Simulation summary

According to r2SCAN on HSE06 geometries, the complex formed by a boron-on-nitrogen antisite and carbon incorporated on the nitrogen sublattice (B_N–C_N) in hexagonal boron nitride (at the measured lattice, charge 0, spin 1/2, about C1 symmetry, nucleus: B with 2 N at 1.42 Å and 1 B at 1.60 Å, 1.6 Å from the atom with the most spin) has a nuclear quadrupole coupling constant of ¹¹B of 4.35 MHz and a Voronoi spin population of the atom of 0.056 electrons.